Q: What does DFT-HSE06 give for KCu3O2 [R-3m]?
A: The theoretical band gap is 3.01 eV.